Computed values

Cu3Zn (I4/mmm, No. 139), gold atom occupying a copper lattice site (site 2 of 2), on 1 of 24 sublattice sites by PET-OMat-S (machine-learned potential) => substitution energy -0.1 eV
Sc3Ge2 (R-3, No. 148), tantalum atom occupying a scandium lattice site (13-fold site), on 1 of 18 sublattice sites by PET-OMat-S (machine-learned potential) => substitution energy 1.3 eV
β-WB (Cmcm, No. 63), molybdenum atom occupying a tungsten lattice site, on 1 of 14 sublattice sites by r2SCAN+SOC (remark: doubtful: it includes the strain energy of another functional's geometry) => substitution energy -0.4 eV
tetragonal BaMoO4, germanium atom occupying an oxygen lattice site, on 1 of 16 sublattice sites by LDA (remark: doubtful: it includes the strain energy of another functional's geometry) => substitution energy 7.3 eV
LiZnBO3 (P-1, No. 2), gallium atom occupying a boron lattice site (site 2 of 2), on 1 of 8 sublattice sites by MACE-MPA-0 (machine-learned potential) => substitution energy 2.6 eV
KLaGeSe4 (P21, No. 4), chlorine atom occupying a selenium lattice site (site 4 of 4), on 1 of 16 sublattice sites by MACE-MPA-0+D3(BJ) (machine-learned potential) => substitution energy -0.7 eV
La2Au4GaSi3 (P-4m2, No. 115), germanium atom occupying a silicon lattice site (4-fold site), on 1 of 12 sublattice sites by PET-MAD-S 1.6 (machine-learned potential) => substitution energy 0.0 eV
NiWO4 (P2/c, No. 13), yttrium atom occupying a tungsten lattice site, on 1 of 4 sublattice sites by SOGGA (remark: not the ground state; doubtful: it includes the strain energy of another functional's geometry) => substitution energy -0.4 eV
2H-NbS2 (P63/mmc, No. 194), fluorine atom occupying a sulfur lattice site, on 1 of 16 sublattice sites by r2SCAN+SOC (remark: doubtful: it includes the strain energy of another functional's geometry) => substitution energy -2.4 eV
MnPt4Pd3 (C2/m, No. 12), copper atom occupying a palladium lattice site (next to 4 Mn and 8 Pt), on 1 of 12 sublattice sites by r2SCAN (remark: doubtful) => substitution energy 0.0 eV
TlSnGaF6 (P3, No. 143), lead atom occupying a tin lattice site, on 1 of 6 sublattice sites by PET-OMat-S (machine-learned potential) => substitution energy -0.4 eV
SiSn (Pmna, No. 53), gallium atom occupying a tin lattice site, on 1 of 16 sublattice sites by r2SCAN => substitution energy -0.4 eV